DFT results

- ordered Hf₀.₅Zr₀.₅O₂ (Pc), Si-for-Hf substitution, total magnetic moment 1 μB for q = +1 and 0 μB for q = 0: DD-r²SCAN (remark: it has rearranged away from the named sites; the host also self-traps holes; such values missed their lab check) vertical hole photoionization energy of the defect in charge state +1 3.05 eV
- GaAs, C interstitial, total magnetic moment 2 μB for q = 0 and 1 μB for q = -1: DD-r²SCAN (remark: the spin is unsure; such values missed their lab check) vertical photoionisation energy for electron release from charge state -1 0.66 eV, classical (Franck-Condon) emission energy for radiative hole capture at charge -1 0.68 eV
- MgO, Sn-for-Mg substitution, total magnetic moment 0 μB for q = +2 and 1 μB for q = +1: HSE (remark: one charge is never the lowest (negative U); such energies were too low in their lab check) vertical photoionisation energy for electron release from charge state +1 3.56 eV, classical (Franck-Condon) emission energy for radiative hole capture at charge +1 2.98 eV
- tetragonal SrTiO3 (I4/mcm), Mn on Ti's site, net spin 4 μB at charge -1 and 5 μB at charge -2: r²SCAN (remark: one charge would lose its carrier to a band; depends on the cell's size; may include a distortion of the host itself; such energies were too low in their lab check) vertical photoionisation energy for electron release from charge state -2 0.97 eV, classical (Franck-Condon) emission energy for radiative hole capture at charge -2 1.33 eV
- rutile GeO₂, Co-for-Ge substitution, net spin moment: 2 μB for charge -1, 3 μB for charge -2, metastable defect configuration for charge -1: r²SCAN (remark: a lower electronic state was found; such energies were too low in their lab check) vertical photoionisation energy for electron release from charge state -2 1.15 eV, classical (Franck-Condon) emission energy for radiative hole capture at charge -2 1.35 eV
- m-ZrO₂, Y-for-Zr substitution, total magnetic moment 1 μB for q = 0 and 0 μB for q = -1: HSE (remark: the same atoms are lower as another defect; the host also self-traps holes; such energies were too low in their lab check) vertical hole photoionization energy of the defect in charge state 0 1.80 eV
- β-Ga2O3 (C2/m), Al on Ga's site next to a vacancy of O, on the Ga site with 6 O neighbours at a mean 2.00 Å and the O site with 4 Ga neighbours at a mean 2.01 Å, net spin 0 μB at charge +2 and 1 μB at charge +1, in a metastable form at charge +1: DD-r²SCAN (remark: one charge is never the lowest (negative U); it has rearranged away from the named sites; the pair isn't bound at some charges; such values missed their lab check) vertical photoionisation energy for electron release from charge state +1 2.10 eV
- 4H-SiC (P6₃mc), S-for-C substitution adjacent to a Ge-for-Si substitution, C(h) and Si(h) sites, M = 1 μB (q = +1) and 0 μB (q = 0): HISS (remark: the pair isn't bound at some charges; such values missed their lab check) vertical photoionisation energy for electron release from charge state 0 1.18 eV, classical (Franck-Condon) emission energy for radiative hole capture at charge 0 2.50 eV, vertical hole photoionization energy of the defect in charge state +1 3.64 eV
- monoclinic HfO₂ (P2₁/c), H interstitial adjacent to a Sn-for-Hf substitution, net spin moment: 0 μB for charge -1, 1 μB for charge -2, metastable defect configuration for charge -2: HISS (remark: one charge is never the lowest (negative U); the pair isn't bound at some charges; such values missed their lab check) vertical photoionisation energy for electron release from charge state -2 2.12 eV
- bixbyite In₂O₃, Zn-for-In substitution, In site type: 6 × O at mean 2.19 Å, spin polarization 1 μB at q = 0 and 0 μB at q = -1, metastable minimum used for q = 0: r²SCAN (remark: the same atoms are lower as another defect; the host also self-traps holes; such energies were too low in their lab check) vertical hole photoionization energy of the defect in charge state 0 1.03 eV
- β-Si3N4 (P63/m), B on Si's site next to O on N's site, on the N site with 3 Si neighbours at a mean 1.73 Å, net spin 0 μB at charge 0 and 1 μB at charge -1: HISS (remark: one charge is never the lowest (negative U); such values missed their lab check) vertical photoionisation energy for electron release from charge state -1 2.02 eV, classical (Franck-Condon) emission energy for radiative hole capture at charge -1 4.61 eV
- quartz (SiO₂) (P3₂21), Zr-for-Si substitution adjacent to a S-for-O substitution, total magnetic moment 1 μB for q = -1 and 0 μB for q = -2: HISS (remark: it has rearranged away from the named sites; a lower electronic state was found; such values missed their lab check) vertical photoionisation energy for electron release from charge state -2 3.42 eV, classical (Franck-Condon) emission energy for radiative hole capture at charge -2 5.55 eV